Calculations on LaRh2P2 [Cmme] with HISS yield a density of states within about 0.4 eV of the Fermi level of 0.256 states/eV per atom.

With hybrid DFT (HSE06), we obtain for the (101) surface of Hg2SiTe4 [I-42m] (film thickness 5.6 Å) a calculated band gap of 2.2 eV.

With DFT (r2SCAN), we obtain for a neutral germanium monovacancy (V_Ge) (site 2 of 6) in PbSi5Ge6 [P3m1] (simulation box of 36 atoms) a density of states within about 0.4 eV of the Fermi level of 0.168 states/eV per atom.

With DFT (r2SCAN), we obtain for a neutral Ti vacancy (next to 6 Ge) in Ti3SiGe2 [P63/mmc] (36-atom cell, from the pure elements) a formation energy of 3.5 eV.

With vdW-DF2, we obtain for a (110) surface slab of MgScZr2 (approximately 9 Å thick) a density of states within about 0.2 eV of the Fermi level of 1.401 states/eV per atom.

With SevenNet-l3i5 (machine-learned potential), we obtain for ZrTa2C [Cmmm] (remark: without LO-TO splitting) a highest zone-center phonon frequency of 654 cm-1.

Calculations on the (110) surface of CaLaPdAu [F-43m] (film thickness 10.2 Å) with r²SCAN+SOC yield a surface energy of 0.8 J/m2.

With MS1, we obtain for ScZrTiAl [P4/nmm] (remark: doubtful: it includes the strain energy of another functional's geometry) a formation energy of -0.2 eV/atom.

With PET-OMat-S+D3(BJ) (machine-learned potential), we obtain for germanium incorporated on the gallium sublattice (Ge_Ga) in Ag2Ga2SSe3 [C2] (1-in-8 replacement) a substitution energy of 1.4 eV.

With HISS, we obtain for vanadium incorporated on the nickel sublattice in CuAl2-type Ta2Ni (1-in-8 replacement) a density of states within about 0.4 eV of the Fermi level of 0.643 states/eV per atom.

Calculations on gold incorporated on the boron sublattice (Au_B) (6-fold site) in MgB4 [Pnma] (1-in-32 replacement) with hybrid DFT (HSE06) (remark: doubtful: the k-mesh, or the interpolation on it, may be too coarse) yield a calculated gap between filled and empty levels of 0.000 eV.

With hybrid DFT (HSE06), we obtain for the (100) surface of TiPt5 [Cmmm] (film thickness 7.7 Å) (remark: doubtful: it includes the strain energy of another functional's geometry) a surface energy of 2.3 J/m2.

Calculations on the (0001) surface of CoNi2 [P-3m1] (film thickness 12.0 Å) with DFT-PBEsol yield a work function of 5.0 eV.

With r²SCAN0, we obtain for yttrium incorporated on the bismuth sublattice (Y_Bi) (next to 3 Cl and 3 Se) in Bi2SSeCl2 [P3m1] (1-in-8 replacement) a calculated widest gap near the Fermi level of 2.951 eV and a calculated gap between filled and empty levels of 2.951 eV.

Calculations on Cd2ZnSeTe2 [I-4m2] with hybrid DFT (HSE06) yield a volume of 31 Å³/atom.

With hybrid DFT (HSE06), we obtain for a neutral Ge vacancy (site 8 of 8) in Sn3SiGe4 [Cm] (48-atom cell) (remark: doubtful: a label or description may not fit the structure that was computed) a density of states within about 0.4 eV of the Fermi level of 0.123 states/eV per atom.